Relaxed structures from a DFT study of the etch step PF3(g) → F (on 1 Ti) + PF2 (on 1 O and 1 Ti) (PF3 breaking its P-F bond) on bare anatase TiO2(001)

They can include metastable forms and reference structures, such as a clean host or a free molecule. Learned potentials proposed many of the starting structures, and made any amorphous part.

A slab (F3O72PTi36), relaxed in r2SCAN+rVV10 with the first 54 atoms held:
112
Lattice="11.3252 0 0 0 11.3252 0 0 0 25" pbc="T T F"
O 3.769 2.027 6
O 7.544 2.027 6
O 11.319 2.027 6
O 3.769 5.802 6
O 7.544 5.802 6
O 11.319 5.802 6
O 3.769 9.577 6
O 7.544 9.577 6
O 11.319 9.577 6
Ti 3.769 3.681 6.552
Ti 7.544 3.681 6.552
Ti 11.319 3.681 6.552
Ti 3.769 7.456 6.552
Ti 7.544 7.456 6.552
Ti 11.319 7.456 6.552
Ti 3.769 11.231 6.552
Ti 7.544 11.231 6.552
Ti 11.319 11.231 6.552
O 1.882 0.134 6.915
O 5.657 0.134 6.915
O 9.432 0.134 6.915
O 1.882 3.909 6.915
O 5.657 3.909 6.915
O 9.432 3.909 6.915
O 1.882 7.684 6.915
O 5.657 7.684 6.915
O 9.432 7.684 6.915
O 3.769 3.637 8.476
O 7.544 3.637 8.476
O 11.319 3.637 8.476
O 3.769 7.412 8.476
O 7.544 7.412 8.476
O 11.319 7.412 8.476
O 3.769 11.187 8.476
O 7.544 11.187 8.476
O 11.319 11.187 8.476
Ti 1.881 3.761 8.87
Ti 5.657 3.761 8.87
Ti 9.432 3.761 8.87
Ti 1.881 7.536 8.87
Ti 5.657 7.536 8.87
Ti 9.432 7.536 8.87
Ti 1.881 11.311 8.87
Ti 5.657 11.311 8.87
Ti 9.432 11.311 8.87
O 1.881 1.839 9.29
O 5.657 1.839 9.29
O 9.432 1.839 9.29
O 1.881 5.614 9.29
O 5.657 5.614 9.29
O 9.432 5.614 9.29
O 1.881 9.389 9.29
O 5.657 9.389 9.29
O 9.432 9.389 9.29
O 9.434 7.506 10.845
O 1.868 3.718 10.86
O 5.675 3.718 10.861
O 9.433 3.721 10.864
O 1.902 7.505 10.852
O 5.64 7.505 10.851
O 1.881 11.282 10.859
O 5.662 11.281 10.859
O 9.434 11.278 10.86
Ti 1.873 1.876 11.286
Ti 5.67 1.876 11.286
Ti 9.434 1.878 11.285
Ti 1.882 5.65 11.271
Ti 5.66 5.651 11.271
Ti 9.433 5.653 11.274
Ti 1.889 9.422 11.269
Ti 5.652 9.423 11.27
Ti 9.434 9.419 11.267
O 0 5.548 11.645
O 7.541 5.551 11.645
O 7.553 1.742 11.702
O 11.315 1.743 11.702
O 3.772 1.762 11.692
O 3.771 5.491 11.654
O 3.771 9.308 11.664
O 7.544 9.281 11.657
O 11.324 9.282 11.657
O 1.897 5.829 13.211
O 5.644 5.829 13.211
O 9.434 5.859 13.199
O 9.434 9.533 13.221
O 1.886 9.552 13.223
O 5.656 9.552 13.223
O 1.866 2.009 13.266
O 5.677 2.009 13.266
O 9.433 2.008 13.269
Ti 7.545 1.725 13.633
Ti 11.321 1.726 13.633
Ti 3.771 1.795 13.605
Ti 3.771 5.565 13.576
Ti 7.544 5.65 13.578
Ti 11.323 5.649 13.578
Ti -0.001 9.328 13.574
Ti 3.771 9.34 13.594
Ti 7.543 9.327 13.574
O 0.005 0.049 14.089
O 7.538 0.048 14.089
O 3.771 3.911 14.139
O 3.77 0.139 14.156
O 7.556 4.023 14.159
O 11.31 4.021 14.159
O 0.009 7.683 14.18
O 3.772 7.693 14.15
O 7.535 7.683 14.181
F 8.251 2.072 15.883
F 10.609 2.072 15.889
P 9.43 3.107 16.272
F 9.425 2.743 17.802

A slab (F3O72PTi36), relaxed in r2SCAN+rVV10 with the first 54 atoms held:
112
Lattice="11.3252 0 0 0 11.3252 0 0 0 25" pbc="T T F"
O 3.769 2.027 6
O 7.544 2.027 6
O 11.319 2.027 6
O 3.769 5.802 6
O 7.544 5.802 6
O 11.319 5.802 6
O 3.769 9.577 6
O 7.544 9.577 6
O 11.319 9.577 6
Ti 3.769 3.681 6.552
Ti 7.544 3.681 6.552
Ti 11.319 3.681 6.552
Ti 3.769 7.456 6.552
Ti 7.544 7.456 6.552
Ti 11.319 7.456 6.552
Ti 3.769 11.231 6.552
Ti 7.544 11.231 6.552
Ti 11.319 11.231 6.552
O 1.882 0.134 6.915
O 5.657 0.134 6.915
O 9.432 0.134 6.915
O 1.882 3.909 6.915
O 5.657 3.909 6.915
O 9.432 3.909 6.915
O 1.882 7.684 6.915
O 5.657 7.684 6.915
O 9.432 7.684 6.915
O 3.769 3.637 8.476
O 7.544 3.637 8.476
O 11.319 3.637 8.476
O 3.769 7.412 8.476
O 7.544 7.412 8.476
O 11.319 7.412 8.476
O 3.769 11.187 8.476
O 7.544 11.187 8.476
O 11.319 11.187 8.476
Ti 1.881 3.761 8.87
Ti 5.657 3.761 8.87
Ti 9.432 3.761 8.87
Ti 1.881 7.536 8.87
Ti 5.657 7.536 8.87
Ti 9.432 7.536 8.87
Ti 1.881 11.311 8.87
Ti 5.657 11.311 8.87
Ti 9.432 11.311 8.87
O 1.881 1.839 9.29
O 5.657 1.839 9.29
O 9.432 1.839 9.29
O 1.881 5.614 9.29
O 5.657 5.614 9.29
O 9.432 5.614 9.29
O 1.881 9.389 9.29
O 5.657 9.389 9.29
O 9.432 9.389 9.29
O 1.935 7.501 10.847
O 9.37 7.501 10.841
O 1.813 3.733 10.871
O 5.655 3.723 10.865
O 9.502 3.733 10.872
O 5.651 7.495 10.859
O 1.907 11.281 10.857
O 5.657 11.291 10.862
O 9.41 11.281 10.862
Ti 1.926 9.407 11.232
Ti 9.375 9.406 11.233
Ti 1.824 1.861 11.293
Ti 5.663 1.879 11.31
Ti 9.506 1.864 11.301
Ti 1.849 5.631 11.275
Ti 5.651 5.648 11.289
Ti 9.45 5.633 11.273
Ti 5.651 9.432 11.261
O 11.317 9.318 11.545
O 7.514 9.31 11.647
O 0.001 1.733 11.674
O 3.75 1.785 11.709
O 7.579 1.786 11.711
O 3.751 5.518 11.684
O 7.548 5.517 11.68
O 11.314 5.756 11.667
O 3.787 9.309 11.652
O 5.65 5.755 13.243
O 9.459 5.777 13.24
O 9.41 9.412 13.164
O 1.888 9.472 13.174
O 5.652 9.544 13.232
O 1.818 1.975 13.296
O 5.665 1.966 13.263
O 9.518 1.995 13.315
O 1.834 5.747 13.255
Ti 11.315 9.438 13.406
Ti 3.756 1.762 13.608
Ti 7.582 1.762 13.605
Ti 3.754 5.54 13.595
Ti 7.547 5.549 13.596
Ti 3.775 9.316 13.588
Ti 7.53 9.307 13.587
Ti 11.309 6.133 13.651
Ti 0.018 1.588 13.841
O 11.241 11.146 13.901
O 3.742 0.087 14.114
O 7.591 0.083 14.105
O 3.746 3.878 14.122
O 7.573 3.89 14.13
O 3.765 7.658 14.126
O 7.522 7.651 14.136
O 0 7.78 14.234
O 11.262 5.248 15.293
P 0.033 3.708 15.468
F 0.236 1.386 15.674
F 1.298 3.602 16.382
F 10.235 3.458 16.527

A slab (F3O72PTi36), relaxed in r2SCAN+rVV10 with the first 54 atoms held:
112
Lattice="11.3252 0 0 0 11.3252 0 0 0 25" pbc="T T F"
O 3.769 2.027 6
O 7.544 2.027 6
O 11.319 2.027 6
O 3.769 5.802 6
O 7.544 5.802 6
O 11.319 5.802 6
O 3.769 9.577 6
O 7.544 9.577 6
O 11.319 9.577 6
Ti 3.769 3.681 6.552
Ti 7.544 3.681 6.552
Ti 11.319 3.681 6.552
Ti 3.769 7.456 6.552
Ti 7.544 7.456 6.552
Ti 11.319 7.456 6.552
Ti 3.769 11.231 6.552
Ti 7.544 11.231 6.552
Ti 11.319 11.231 6.552
O 1.882 0.134 6.915
O 5.657 0.134 6.915
O 9.432 0.134 6.915
O 1.882 3.909 6.915
O 5.657 3.909 6.915
O 9.432 3.909 6.915
O 1.882 7.684 6.915
O 5.657 7.684 6.915
O 9.432 7.684 6.915
O 3.769 3.637 8.476
O 7.544 3.637 8.476
O 11.319 3.637 8.476
O 3.769 7.412 8.476
O 7.544 7.412 8.476
O 11.319 7.412 8.476
O 3.769 11.187 8.476
O 7.544 11.187 8.476
O 11.319 11.187 8.476
Ti 1.881 3.761 8.87
Ti 5.657 3.761 8.87
Ti 9.432 3.761 8.87
Ti 1.881 7.536 8.87
Ti 5.657 7.536 8.87
Ti 9.432 7.536 8.87
Ti 1.881 11.311 8.87
Ti 5.657 11.311 8.87
Ti 9.432 11.311 8.87
O 1.881 1.839 9.29
O 5.657 1.839 9.29
O 9.432 1.839 9.29
O 1.881 5.614 9.29
O 5.657 5.614 9.29
O 9.432 5.614 9.29
O 1.881 9.389 9.29
O 5.657 9.389 9.29
O 9.432 9.389 9.29
O 1.881 3.725 10.859
O 5.657 3.723 10.857
O 9.438 3.725 10.858
O 1.903 7.503 10.852
O 5.663 7.502 10.858
O 9.416 7.502 10.853
O 1.871 11.278 10.859
O 5.657 11.279 10.856
O 9.447 11.278 10.859
Ti 1.872 1.876 11.281
Ti 5.655 1.875 11.278
Ti 9.439 1.876 11.28
Ti 1.889 5.651 11.273
Ti 5.66 5.65 11.274
Ti 9.433 5.651 11.273
Ti 1.891 9.422 11.272
Ti 5.661 9.427 11.275
Ti 9.431 9.424 11.272
O 3.762 1.748 11.677
O 7.547 1.749 11.673
O 11.32 1.769 11.694
O 3.777 5.515 11.666
O 7.544 5.511 11.666
O 11.323 5.549 11.651
O 3.776 9.303 11.666
O 7.547 9.306 11.668
O 11.323 9.271 11.655
O 5.655 2.015 13.235
O 9.438 2.006 13.239
O 1.892 5.813 13.22
O 5.662 5.795 13.232
O 9.428 5.805 13.223
O 1.887 9.552 13.223
O 5.662 9.578 13.231
O 9.436 9.562 13.227
O 1.871 2.006 13.253
Ti 3.766 1.786 13.598
Ti 7.544 1.796 13.594
Ti 11.317 1.789 13.631
Ti -0.001 5.591 13.576
Ti 3.773 5.565 13.59
Ti 7.548 5.56 13.588
Ti 0 9.318 13.568
Ti 3.775 9.342 13.593
Ti 7.548 9.343 13.595
O 0.01 0.075 14.103
O 3.768 0.132 14.148
O 0.007 3.938 14.093
O 3.767 3.913 14.141
O 7.551 3.905 14.141
O 3.781 7.691 14.146
O 7.544 7.692 14.143
O 7.555 0.147 14.166
O 11.322 7.675 14.156
F 10.793 1.873 15.884
P 10.62 0.391 16.555
F 0.823 0.13 16.808
F 10.299 0.978 17.986
